Computed values

In<sub>2</sub>ScBa (P4/mmm, tetragonal) | HSE06 | bulk modulus 41 GPa
CoHf<sub>5</sub> (P4/mmm, tetragonal) | HISS | bulk modulus 123 GPa